DFT results

GaAl2PAs2 (space group P3m1); GGA-PBE (remark: doubtful); mean electronic relative permittivity 10.26; long-wavelength refractive index (mean over directions) 3.202
Na₁₆TbNi₁₂ (space group I4̄3m, cubic); GGA-PBE; formation energy 0.25 eV/atom
WMoS2Se2 (space group P3m1), +1% biaxial strain in the (0001) plane; PBE+D3(BJ); volume 18.9 Å³/atom
ordered Hf₀.₅Ti₀.₅O₂ (space group I4̄m2, tetragonal); LDA (remark: doubtful); electron effective mass 0.72 m_e
ordered Sn₀.₅Ge₀.₅O₂ (space group Cmmm, orthorhombic); GGA-PBEsol; longest distance from Ge to its first shell of neighbours 1.944 Å
AuFeOS (space group R3m, rhombohedral), (0001) in-plane biaxial strain of +2.4%; rev-vdW-DF2; largest spin moment on one atom 1.739 μB; energy relative to the unstrained cell 10.83 meV/atom; mean in-plane stress, positive in tension 4.797 GPa
La₂ScAlO₆ (space group R3̄, rhombohedral), (0001) in-plane biaxial strain of -0.8%; GGA-PBE; lattice constant a 5.572 Å; lattice constant c 13.61 Å; density 6.066 g/cm³; mean distance to the nearest neighbour 2.039 Å; shortest distance from O to its first shell of neighbours 1.927 Å; longest distance from O to its first shell of neighbours 2.082 Å
Sn₃S₅Se (space group P3m1, trigonal); PET-MAD-S 1.6+D3(BJ) (machine-learned potential); elastic constant C44 10.59 GPa; Poisson's ratio (Hill average) 0.262
In₂GaAl₃N₆ (space group Cm, monoclinic), biaxially strained by -2.25% in the (001) plane, cell otherwise fixed; GGA-PBEsol; electron effective mass 0.22 m_e
LaVSe₄ (space group P2/m, monoclinic); LDA (remark: doubtful: it includes the strain energy of another functional's geometry); formation energy -0.93 eV/atom
anatase titania (space group I4₁/amd, tetragonal), biaxially strained by +2% in the (001) plane, cell otherwise fixed; LDA; lowest optical phonon at the zone centre (negative if imaginary) 105.5 cm⁻¹
CoPt₂Si₆ (space group Immm, orthorhombic), at a pressure of 2.5 GPa; LAK; density of states within about 0.2 eV of the Fermi level 0.144 states/eV per atom